{"formula": "0.5 ML O(3-fold hollow)/Mo(110)-(2×1)", "case": "surface Mo atom (bonded to 2 O and 10 Mo, and to Cl of the adsorbate; 1.1 Å below the adsorbate-free surface's top heavy atom) beside reacted SiHCl3 (split into Cl2HSi (on O) and Cl (on Mo)), coverage 0.89 per nm²", "xc": "r2SCAN ΔSCF on r2SCAN+rVV10 geometries", "remark": "its lab check passed, but had no case like this; other products may be lower", "binding energy Eb of the molybdenum 3d5/2 level with respect to the Fermi energy after calibration to one experimental line [eV]": 228.30, "Mo 3d5/2 core-level shift with respect to the substrate line [eV]": 0.41, "ΔBE_initial(Mo 3d5/2) vs. substrate peak [eV]": 0.55, "final-state relaxation term in BE(Mo 3d5/2) − BE(substrate Mo 3d5/2) [eV]": -0.14}